Calculated properties

Formula	Symmetry	Theory	Theoretical absorption onset relative to the band gap [eV]	Energy at which direct absorption first reaches 10 per micrometre [eV]	Direct-transition absorption coefficient α(589 nm) [per μm]	Photovoltaic efficiency limit of a 0.5 μm film from direct optical transitions [%]
K2UHfN4	P2/m	r2SCAN shifted to the HSE06 gap	0.43	3.10	0.00	8.5